Calculated properties

## niobium nitride (No. 189), neutral niobium vacancy (3-fold site), N-rich limit, 36-atom supercell
DFT (LDA) results
remark: doubtful: it includes the strain energy of another functional's geometry
formation energy: 2.05 eV

## Hf$_{5}$TaRu$_{6}$ (No. 71), neutral tantalum on the hafnium site (site 1 of 3), vs. pure elements, 24 atoms/cell
vdW-DF-cx results
remark: doubtful: it includes the strain energy of another functional's geometry
formation energy: 1.14 eV

## MnAl$_{5}$ (No. 189), neutral oxygen in an interstitial position, Mn-rich limit, 36-atom supercell
DFT-PBEsol results
remark: doubtful
formation energy: -2.42 eV

## K$_{4}$H$_{3}$Cl (No. 65), neutral potassium vacancy (next to 1 Cl and 5 H), vs. pure elements, 48 atoms/cell
r²SCAN+rVV10 results
formation energy: 3.56 eV

## RuPtNi$_{2}$Al$_{4}$ (No. 123), neutral nickel vacancy (site 1 of 2), vs. pure elements, 32 atoms/cell
DFT-r2SCAN results
formation energy: 0.69 eV

## MnFeGe (No. 189), neutral manganese vacancy, vs. pure elements, 27 atoms/cell
DFT-r2SCAN results
remark: doubtful: it includes the strain energy of another functional's geometry
formation energy: 1.41 eV

## Y$_{6}$ZnGeN$_{8}$ (No. 111), neutral germanium self-interstitial, vs. pure elements, 32 atoms/cell
DFT-PBEsol results
formation energy: -0.46 eV

## SnSi4 (Cm), neutral Si-on-Sn antisite, 30-atom cell, Sn-rich
DFT-r2SCAN results
formation energy: -0.44 eV

## La$_{4}$As$_{2}$SbBi (No. 10), neutral hydrogen in an interstitial position, vs. pure elements, 32 atoms/cell
DFT-r2SCAN results
formation energy: 0.59 eV

## Ta$_{3}$WMo$_{2}$N$_{4}$ (No. 99), neutral tungsten on the molybdenum site (14-fold site), vs. pure elements, 40 atoms/cell
MS-PBEl results
remark: doubtful: it includes the strain energy of another functional's geometry
formation energy: 0.37 eV

## Ca$_{2}$MgCu$_{2}$ (No. 164), neutral copper vacancy, vs. pure elements, 30 atoms/cell
r²SCAN+rVV10 results
remark: doubtful
formation energy: 0.03 eV

## Nb12InSb3 (Pmmm), neutral In-on-Nb antisite (site 5 of 5), 32-atom cell, from the pure elements
PET-OMAD-S (machine-learned potential) results
formation energy: 1.28 eV